Calculated properties

Q: What does r2SCAN with HSE06 band edges give for Ti on Nb's site in Ba2InNbO6 (space group Fm-3m) (in the growth that favours it most) (remark: further charges may be stable)?
A: The ΔEf(q = 0) with the Fermi energy at the VBM is 0.97 eV and the ΔEf(q = -1) with the Fermi energy at the VBM is 1.91 eV.

Task: estimate the r2SCAN with HSE06 band edges result for a germanium-on-silicon antisite (GeSi) in Ca2GeSiN4 (space group I-4) (chemical potential limit: equilibrium with host decomposition phases) (remark: further charges may be stable).
Answer: ΔEf(q = +1) with the Fermi energy at the VBM 0.15 eV and ΔEf(q = 0) with the Fermi energy at the VBM 0.00 eV

Task: estimate the r2SCAN with HSE06 band edges result for a nitrogen dopant on an oxygen site (NO) in Hf7TiO16 (space group P1) (Wyckoff site 1a, (x, y, z) = (0.88, 0.13, 0.76), atomic chemical potentials minimizing the defect formation energy).
Answer: ΔEf(q = +2) with the Fermi energy at the VBM 0.03 eV, ΔEf(q = 0) with the Fermi energy at the VBM 3.08 eV and ΔEf(q = -1) with the Fermi energy at the VBM 4.54 eV

Q: What does r2SCAN with HSE06 band edges give for a barium-on-hafnium antisite (BaHf) in Ba4Hf3O10 (space group I4/mmm) (at (0, 0, 0.14), Wyckoff 4e, for the growth condition that minimizes the defect's E_f) (remark: further charges may be stable)?
A: The ΔEf(q = 0) with the Fermi energy at the VBM is 4.15 eV, the ΔEf(q = -1) with the Fermi energy at the VBM is 6.19 eV and the ΔEf(q = -2) with the Fermi energy at the VBM is 7.87 eV.

Q: What does r2SCAN with HSE06 band edges give for a gallium self-interstitial (Ga_i) in GaAl3O6 (space group P-1) (under the most favorable growth conditions for the defect) (remark: further charges may be stable)?
A: The ΔEf(q = +2) with the Fermi energy at the VBM is -0.73 eV.

Q: What does r2SCAN with HSE06 band edges give for a lead-on-niobium antisite (PbNb) in Pb2NbO2(SeO3)2Cl (space group P2_1) (under the most favorable growth conditions for the defect) (remark: further charges may be stable)?
A: The ΔEf(q = 0) with the Fermi energy at the VBM is 3.15 eV and the ΔEf(q = -1) with the Fermi energy at the VBM is 4.21 eV.

Q: What does r2SCAN+rVV10 with HSE06 band edges give for a sulfur dopant on an oxygen site (SO) in strontium selenite (space group P2_1/c) (at (0.35, -0.06, 0.77), Wyckoff 4e, for the growth condition that minimizes the defect's E_f) (remark: further charges may be stable)?
A: The ΔEf(q = +3) with the Fermi energy at the VBM is 1.64 eV.

Q: What does r2SCAN with HSE06 band edges give for an yttrium dopant on a barium site (YBa) in NiAs-type barium monoxide (under the most favorable growth conditions for the defect) (remark: further charges may be stable)?
A: The ΔEf(q = +1) with the Fermi energy at the VBM is -2.46 eV and the ΔEf(q = 0) with the Fermi energy at the VBM is 1.33 eV.

Task: estimate the r2SCAN with HSE06 band edges result for a vanadium dopant on a tantalum site in hexagonal perovskite Ba5Ta4O15 (2c site (0, 0, 0.31), most favorable growth conditions for this defect).
Answer: ΔEf(q = 0) with the Fermi energy at the VBM 0.53 eV

Task: estimate the r2SCAN with HSE06 band edges result for interstitial O in Li5TlO4 (space group P42/nmc) (in the growth that favours it most).
Answer: ΔEf(q = +1) with the Fermi energy at the VBM 0.78 eV

Q: What does r2SCAN with HSE06 band edges give for S on N's site in γ-Ge3N4 (space group Fd-3m) (in equilibrium with the phases into which the crystal would decompose) (remark: further charges may be stable)?
A: The ΔEf(q = +1) with the Fermi energy at the VBM is 0.78 eV.

Q: What does r2SCAN with HSE06 band edges give for a germanium self-interstitial (Ge_i) in argutite (germanium oxide) (under the most favorable growth conditions for the defect) (remark: further charges may be stable)?
A: The ΔEf(q = +4) with the Fermi energy at the VBM is -4.94 eV, the ΔEf(q = +3) with the Fermi energy at the VBM is -2.11 eV and the ΔEf(q = +2) with the Fermi energy at the VBM is -0.11 eV.

Task: estimate the r2SCAN with HSE06 band edges result for interstitial manganese (Mn_i) in polar orthorhombic zirconium oxide (under the most favorable growth conditions for the defect).
Answer: ΔEf(q = +3) with the Fermi energy at the VBM -5.82 eV, ΔEf(q = +2) with the Fermi energy at the VBM -3.20 eV, ΔEf(q = +1) with the Fermi energy at the VBM 0.15 eV, ΔEf(q = 0) with the Fermi energy at the VBM 4.21 eV, ΔEf(q = -1) with the Fermi energy at the VBM 8.43 eV and ΔEf(q = -2) with the Fermi energy at the VBM 13.42 eV

Q: What does r2SCAN with HSE06 band edges give for a chlorine dopant on an oxygen site (ClO) in Ti3Sn7O20 (space group Cmmm) (8o, (x, y, z) = (0.2, 0, 0.3), allowed chemical potentials that most favor this defect) (remark: further charges may be stable)?
A: The ΔEf(q = +1) with the Fermi energy at the VBM is -0.30 eV.

Task: estimate the r2SCAN with HSE06 band edges result for a manganese dopant on a scandium site (MnSc) in monoclinic scandium(III) oxide (4i site at (0.47, 0, 0.18), under the growth conditions most favorable for the defect) (remark: further charges may be stable).
Answer: ΔEf(q = 0) with the Fermi energy at the VBM 0.49 eV

Q: What does r2SCAN with HSE06 band edges give for interstitial V in beta-AgVO3 (space group Cm) (in equilibrium with the phases into which the crystal would decompose)?
A: The ΔEf(q = +5) with the Fermi energy at the VBM is -2.07 eV, the ΔEf(q = +4) with the Fermi energy at the VBM is -1.22 eV, the ΔEf(q = +3) with the Fermi energy at the VBM is -0.26 eV and the ΔEf(q = +2) with the Fermi energy at the VBM is 0.96 eV.